Q: What does r2SCAN+SOC give for PdLa<sub>2</sub>Si (space group Amm2, orthorhombic) (on the lattice of La2CuSi)?
A: The computed band gap is 0.00 eV.

Q: What does GGA-PBEsol give for ZrVP (space group P-62m)?
A: The bulk modulus is 181 GPa.

Q: What does vdW-DF3-opt1 give for Pt2PdAl (space group Fmmm) (remark: doubtful: it includes the strain energy of another functional's geometry)?
A: The formation energy is -0.69 eV per atom.

Q: What does evGW0@r2SCAN give for Zn<sub>7</sub>CaO<sub>8</sub> (space group P3m1, trigonal)?
A: The computed band gap is 3.02 eV.